Computed values

[LAK on r2SCAN geometries] amorphous oxide with a metal composition of In:Ga:Zn = 1:3:2, O atom (neighbours Ga at 1.81 Å (which has 4 O), Ga at 1.82 Å (3 O), Zn at 1.99 Å (5 O); 2.82 Å from the defect) at an O vacancy (charge +1; the missing O was bonded to 2 Ga and 1 Zn; nearest metals Ga at 1.8 Å, Ga at 1.9 Å, Zn at 2.7 Å, Ga at 3.5 Å and Zn at 3.6 Å) (remark: a learned potential made the glass; this form is never the stable one in HSE06): net s spin on the atom (in its PAW sphere) = 0.004 electrons, net p spin on the atom (in its PAW sphere) = 0.067 electrons
[r2SCAN+rVV10] a free-standing (-101) film of 8 cation layers cut from monoclinic (P21/c) Hf0.5Zr0.5O2, Hf and Zr in alternate planes, with 1 HCl taken up on each face per 35 Å² cell (remark: not checked against measurements; sensitive to the arrangement of H; the k-mesh can miss a band edge): electron affinity (from the bulk band edge, mean of both faces) = 3.84 eV
[transition-state theory on RPBE//r2SCAN+rVV10] 4H-SiC(0001) with a monolayer of H (one on each outermost Si atom), etch step (*C)SiH3 + H(g) → *C• + SiH4(g) (H• breaking the last Si-C back bond, from the Si side; once the site has reacted with 2 H2), 0.98 nm² cell (remark: r2SCAN+rVV10 missed its lab check on barriers; a lower path may exist; on the hexagonally stacked one of this polytype's two terraces; other bonds change too; semilocal DFT tends to lower or remove radicals' barriers): log10 of the rate of crossing the barrier in s⁻¹ (from the gas at 1 Torr, per free site, 25 °C) = 3.9, log10 of the rate of crossing the barrier in s⁻¹ (from the gas at 1 Torr, per free site, 250 °C) = 4.6, log10 of the rate of crossing the barrier in s⁻¹ (from the gas at 1 Torr, per free site, 600 °C) = 5.0
[r2SCAN] amorphous InGaZnO4 of low density (4.75 g/cm³), O atom (bonded to 2 Ga and 1 Zn; 3.43 Å from the defect) at an O vacancy (charge +2; the missing O was bonded to 3 In; nearest metals In at 2.2 Å, In at 2.3 Å, In at 2.6 Å, Ga at 3.3 Å and Zn at 3.7 Å) (remark: not checked against measurements; a learned potential made the glass; includes a lasting rearrangement of the glass; without the cell's charged background, about 0.2 eV higher per unit of positive charge; with the core hole its sign may differ): initial-state O 1s binding-energy shift (relative to its element's mean in the defect-free film) = 0.40 eV, initial-state O 1s binding-energy shift (relative to the same atom without the defect) = 0.17 eV